We ran r2SCAN+rVV10 on the reaction Si-N + H2S → Si-SH + H-N of one molecule with one Si-N bond in a-SiCN:H (39 at.% H, Si₃₆N₂₂C₂₈H₅₄) (a single bond of length 1.71 Å selected for low TS energy, target Si bound to 4 N, departing N bound to 1 H plus 2 Si at 112° and 127° from the bond) (remark: this method missed its lab check on reaction energies; the glass is a bond-switching model; the attacked bond doesn't fully break; the product is barely a minimum) and found that its reaction energy relative to the gas-phase molecule and the pristine glass (negative = exothermic) is 0.13 eV.
We ran HSE06-D3(BJ)//r2SCAN+rVV10 on the reaction [C5H7O2]* + MoCl5 → Cl* + [C5H7O2]MoCl4* at a full inhibitor layer of acetylacetone (enol) (bound by Hacac + OH* → C5H7O2* + H2O; 3.0 per nm²), less one molecule per cell, on hydroxylated (1̄11) surface of monoclinic ZrO₂, with 4.5 bridging OH groups per nm² (surface cell area 1.33 nm²) (remark: not checked against measurements; other bonds change too; the reference layer relaxed to a lower form) and found that its reaction energy to the adsorbed products, relative to the separated reactants is -0.31 eV.
We ran RPBE//rev-vdW-DF2 on the reaction Al(CH3CH(CH2)CH3)(CH2CHCH2)* → Al(CH3CH(CH2)CH3)* + CH2CHCH2* on Al/Rh-terminated RhAl(110) (remark: this method puts whole depositions too far uphill) and found that its energy change of the surface reaction, each species adsorbed on its own is -0.49 eV.
We ran r2SCAN+rVV10//rev-vdW-DF2 on the reaction CHCHC(CHC)CHC* + O* → CCHC(CHC)CHC* + OH* on Ni(111) (remark: not checked against measurements) and found that its energy change of the surface reaction, each species adsorbed on its own is 0.15 eV.
When the reaction [C4H12NSi]* + Ru(tmm)(CO)3 → [C4H12NSi]Ru(tmm)(CO)2* + CO (Ru(tmm)(CO)3 = tricarbonyl(trimethylenemethane)ruthenium) at a full inhibitor layer of bis(dimethylamino)dimethylsilane (bound by SiMe2(NMe2)2 + H* → SiC4H12N* + C2H7N; 3.1 per nm²), less one molecule per cell, on amorphous Ta₂O₅ surface bearing 4.7 OH groups per nm² (surface cell area 1.27 nm²) is calculated with optB88-vdW//r2SCAN+rVV10 (remark: not checked against measurements; one patch of a glass that a learned potential made; the slab has a lower form), the reaction energy to the adsorbed products, relative to the separated reactants is 0.64 eV and the overall reaction energy, separated reactants to separated products is 0.65 eV.
We ran r2SCAN+rVV10 on the reaction HfCl4 → HfCl3* + Cl* at a full inhibitor layer of bis(dimethylamino)dimethylsilane (bound by SiMe2(NMe2)2 + H* → SiC4H12N* + C2H7N; 1.4 per nm²) on OH-covered Cu₂O(100) (5.6 bridging OH per nm²), a model for native Cu oxide (surface cell area 1.43 nm²) (remark: not checked against measurements; in the adsorbed product the ligand only bridges to the surface) and found that its reaction energy to the adsorbed products, relative to the separated reactants is -1.56 eV.
We ran optB88-vdW//rev-vdW-DF2 on the dissociation step *CHNH → *CH + *NH on the (110) facet of CoAl terminated by both Al and Co (remark: not checked against measurements) and found that its energy change of the surface reaction, each species adsorbed on its own is -0.27 eV.
When the dissociation of adsorbed SiH₃F into adsorbed SiH₂F and H on Mo/Si-terminated tetragonal MoSi₂(110) is calculated with RPBE//rev-vdW-DF2 (remark: not checked against measurements), the energy change of the surface reaction, each species adsorbed on its own is -0.04 eV.
When the dissociation of adsorbed NH₃ into adsorbed NH₂ and H on Rh(111) is calculated with RPBE//rev-vdW-DF2 (remark: not checked against measurements), the energy change of the surface reaction, each species adsorbed on its own is 0.29 eV.
We ran PBE0-D3(BJ) on r2SCAN+rVV10 geometries on the reaction Si-O + NH3 → Si-NH2 + H-O of one molecule with one Si-O bond in Si₂N₂O (amorphous) (3 typical bonds, averaged) (remark: the same calculation in r2SCAN+rVV10 missed its lab check on reaction energies; a learned potential made the glass; at some sites the attacked bond doesn't fully break) and found that its reaction energy relative to the gas-phase molecule and the pristine glass (negative = exothermic) is 1.35 eV.
When the elementary step AlH₂(N(CH₃)₃)* → AlH(N(CH₃)₃)* + H* over the Ir(111) slab is calculated with optB88-vdW//rev-vdW-DF2 (remark: this method puts whole depositions too far uphill; a bond is so stretched that an adsorbate may be little more than its pieces), the energy change of the surface reaction, each species adsorbed on its own is -0.03 eV.
We ran optB88-vdW//rev-vdW-DF2 on the fragmentation SiBrN(CH₃)₂(a) → N(CH₃)₂(a) + SiBr(a) on (210)-oriented TiSi with silicon termination (axis convention b < c < a) (remark: not checked against measurements) and found that its energy change of the surface reaction, each species adsorbed on its own is 0.54 eV.
We ran RPBE//rev-vdW-DF2 on the reaction AlCl2I* → AlClI* + Cl* on Al/Sc-terminated Al3Sc(111) (remark: this method puts whole depositions too far uphill) and found that its energy change of the surface reaction, each species adsorbed on its own is 0.00 eV.
When the reaction [C6H5N]H* + Ru(dmpd)2 → [C6H5N]Ru(dmpd)* + Hdmpd (Ru(dmpd)2 = bis(2,4-dimethylpentadienyl)ruthenium) at a full inhibitor layer of aniline (bound by aniline → C6H6N* + ½ H2; 1.9 per nm²) on clean ruthenium (0001) surface (surface cell area 1.57 nm²) is calculated with optB88-vdW//r2SCAN+rVV10 (remark: not checked against measurements), the reaction energy to the adsorbed products, relative to the separated reactants is 0.73 eV.
When the elementary step Mo(HF)(NH)F* → Mo(NH)F* + HF* on the Mo/N termination of β-Mo₂N(001) is calculated with optB88-vdW//rev-vdW-DF2 (remark: this method puts whole depositions too far uphill), the energy change of the surface reaction, each species adsorbed on its own is -0.06 eV.
When dissociation of adsorbed SiCl₂F into adsorbed SiCl₂ and an adsorbed F atom on Ni-terminated δ-Ni₂Si(100) (axes b < a < c) is calculated with rev-vdW-DF2 (remark: not checked against measurements), the energy change of the surface reaction, each species adsorbed on its own is 0.59 eV.
We ran rev-vdW-DF2//r2SCAN+rVV10 on the etch step H(g) → H (on the site's own Si), with the surface's Ge-Si parted (the first reaction of H• near the Si-Ge dimer bond of (*Ge)2(*GeF)SiF) on Si0.5Ge0.5(100)-(2×1), with one F on each dimer atom (at a site where one Si atom starts bonded to F at 1.59, Ge at 2.38, Ge at 2.39, Ge at 2.46 Å, 1.22 nm² cell) (remark: not checked against measurements; its electronic state is in doubt; one random arrangement of the alloy) and found that its product energy with respect to the separated reactants is -1.52 eV.
When the reaction CH2CO* → CH2C* + O* on W(110) is calculated with optB88-vdW//rev-vdW-DF2 (remark: not checked against measurements), the energy change of the surface reaction, each species adsorbed on its own is -1.60 eV.
We ran optB88-vdW//rev-vdW-DF2 on detachment of CH₂CHCHCH from surface-bound Mo(CH₂CHCHCH), with both CH₂CHCHCH and Mo staying adsorbed, on Mo(110) (remark: this method puts whole depositions too far uphill) and found that its energy change of the surface reaction, each species adsorbed on its own is -0.08 eV.
When SiI₂N(CH₃)₂* dissociation into SiIN(CH₃)₂* and I* on the Si-terminated C49-TiSi₂(021) surface (a < c < b) is calculated with optB88-vdW//rev-vdW-DF2 (remark: not checked against measurements), the energy change of the surface reaction, each species adsorbed on its own is -0.69 eV.
We ran r2SCAN+rVV10//rev-vdW-DF2 on CH₂OH dissociation into CH₂ and OH on the Al-terminated (110) surface of γ-TiAl (remark: not checked against measurements; the slab's lower magnetic state isn't used) and found that its energy change of the surface reaction, each species adsorbed on its own is -1.96 eV.
We ran RPBE//r2SCAN+rVV10 on the etch step *Ga + *AsH2 + HCl(g) → *Ga-Cl + AsH3(g) (HCl turning AsH2 into AsH3; once the site has reacted with 1 HCl) on GaAs(110), with one OH on each top Ga and one H on each top As (1.35 nm² supercell) (remark: not checked against measurements; a surface atom is also pulled from its site; the surface is metastable, as it has a lower form) and found that its overall reaction energy, separated reactants to separated products is -0.50 eV and its energy change from the separated reactants to the products as adsorbed, desorption not included is 0.27 eV.
When the reaction Ge-O + H2 → Ge-H + H-O of one molecule with one Ge-O bond in GeO₂ (amorphous) (one typical bond, r = 1.74 Å, θ(Ge–O–Ge) = 126°, nearest neighbors of attacked Ge: 4 O, of leaving O: 2 Ge) is calculated with r2SCAN+rVV10 (remark: this method missed its lab check on reaction energies; a learned potential made the glass; reducing the cations instead may be far more favourable), the reaction energy relative to the gas-phase molecule and the pristine glass (negative = exothermic) is 0.28 eV.
When SiClI₃* → SiClI₂* + I* on the Si-terminated CoSi₂(111) surface is calculated with r2SCAN+rVV10//rev-vdW-DF2 (remark: not checked against measurements), the energy change of the surface reaction, each species adsorbed on its own is -1.63 eV.